DFT results

MACE-MPA-0+D3(BJ) (machine-learned potential) gives BaSrHfZrO6 [I-4] (remark: doubtful: the cell and its end members may not have kept one structure) a mixing enthalpy with respect to I-42m BaSrHf2O6 and I-42m BaSrZr2O6 of 0.881 meV atom⁻¹.